Computed values

r2SCAN+rVV10 gives trigonal KInBr$_3$ in P$\bar{3}$ a rate of change of the band gap with pressure of -11.8 meV/GPa, a calculated dE_g/d ln V of 0.20 eV, a calculated a$_V$ (lowest direct gap) of 0.25 eV and a bulk modulus of 17.0 GPa.
r2SCAN+U predicts that monoclinic Y$_2$NiPtO$_6$ in P2$_1$/c has a rate of change of the band gap with pressure of 3.3 meV/GPa, a calculated dE_g/d ln V of -0.61 eV, a calculated a$_V$ (lowest direct gap) of -2.43 eV, a logarithmic volume derivative of the magnetic moment of -0.01 and a bulk modulus of 188 GPa.
DFT (r2SCAN) predicts that SrSc2S4 in Pnma has a rate of change of the band gap with pressure of -32.5 meV/GPa, a calculated dE_g/d ln V of 2.43 eV, a calculated a$_V$ (lowest direct gap) of 2.43 eV and a bulk modulus of 75.0 GPa.
r2SCAN+rVV10 gives La2(C4O4)(SO4)2·4H2O in P21/c a rate of change of the band gap with pressure of -13.6 meV/GPa, a calculated dE_g/d ln V of 0.58 eV, a calculated a$_V$ (lowest direct gap) of 0.58 eV and a bulk modulus of 42.7 GPa.
DFT (r2SCAN) predicts that Ba2IrNbO6 in Fm-3m, No. 225 has a rate of change of the band gap with pressure of 21.9 meV/GPa, a calculated dE_g/d ln V of -4.08 eV, a calculated a$_V$ (lowest direct gap) of -4.09 eV and a bulk modulus of 186 GPa.
r2SCAN+rVV10 predicts that C14H8ClCuN4 in P2/c has a rate of change of the band gap with pressure of -4.2 meV/GPa, a calculated dE_g/d ln V of 0.08 eV, a calculated a$_V$ (lowest direct gap) of 0.35 eV and a bulk modulus of 18.2 GPa.
r2SCAN+rVV10 predicts that monoclinic Ag$_2$RuO$_2$F$_4$ in C2/m has a rate of change of the band gap with pressure of -0.7 meV/GPa, a calculated dE_g/d ln V of 0.02 eV, a calculated a$_V$ (lowest direct gap) of 0.27 eV and a bulk modulus of 25.9 GPa.
DFT (r2SCAN) predicts that monoclinic CoRuSb$_4$ in P2/m has a rate of change of the band gap with pressure of -6.1 meV/GPa, a calculated dE_g/d ln V of 0.68 eV, a calculated a$_V$ (lowest direct gap) of 2.10 eV, a logarithmic volume derivative of the magnetic moment of 8.93 and a bulk modulus of 112 GPa.
r2SCAN+rVV10 predicts that monoclinic ordered Ba$_{0.25}$Sr$_{0.25}$Ca$_{0.5}$Se in P2/m has a rate of change of the band gap with pressure of -47.0 meV/GPa, a calculated dE_g/d ln V of 2.26 eV, a calculated a$_V$ (lowest direct gap) of 2.23 eV and a bulk modulus of 48.0 GPa.
r2SCAN+rVV10 gives monoclinic C$_{14}$H$_{14}$MnN$_2$O$_5$S$_2$ in C2/c a rate of change of the band gap with pressure of -131 meV/GPa, a calculated dE_g/d ln V of 2.31 eV, a calculated a$_V$ (lowest direct gap) of 1.76 eV, a logarithmic volume derivative of the magnetic moment of -0.01 and a bulk modulus of 17.6 GPa.
DFT (r2SCAN) predicts that Sr3Ga2S6 in C2/c has a rate of change of the band gap with pressure of -6.1 meV/GPa, a calculated dE_g/d ln V of 0.24 eV, a calculated a$_V$ (lowest direct gap) of 0.24 eV and a bulk modulus of 39.2 GPa.
r2SCAN+rVV10 gives monoclinic K$_2$Sr$_3$Br$_8$ in C2/m a rate of change of the band gap with pressure of 138 meV/GPa, a calculated dE_g/d ln V of -2.01 eV, a calculated a$_V$ (lowest direct gap) of -1.42 eV and a bulk modulus of 14.6 GPa.
r2SCAN+rVV10 predicts that triclinic C$_2$H$_6$N$_4$S in P$\bar{1}$ has a rate of change of the band gap with pressure of -134 meV/GPa, a calculated dE_g/d ln V of 1.60 eV, a calculated a$_V$ (lowest direct gap) of 1.62 eV and a bulk modulus of 12.0 GPa.
r2SCAN+U gives monoclinic RbMnPO$_4$ in P2$_1$ a rate of change of the band gap with pressure of 18.7 meV/GPa, a calculated dE_g/d ln V of -0.69 eV, a calculated a$_V$ (lowest direct gap) of -0.68 eV, a logarithmic volume derivative of the magnetic moment of 0.02 and a bulk modulus of 36.9 GPa.
DFT (r2SCAN) predicts that triclinic SrBiO(AsO$_4$) in P$\bar{1}$ has a rate of change of the band gap with pressure of 16.9 meV/GPa, a calculated dE_g/d ln V of -0.66 eV, a calculated a$_V$ (lowest direct gap) of -0.66 eV and a bulk modulus of 38.7 GPa.
DFT (r2SCAN) gives cubic TiCoIrSn in F$\bar{4}$3m a rate of change of the band gap with pressure of 2.5 meV/GPa, a calculated dE_g/d ln V of -0.48 eV, a calculated a$_V$ (lowest direct gap) of -0.25 eV, a logarithmic volume derivative of the magnetic moment of 0.15 and a bulk modulus of 196 GPa.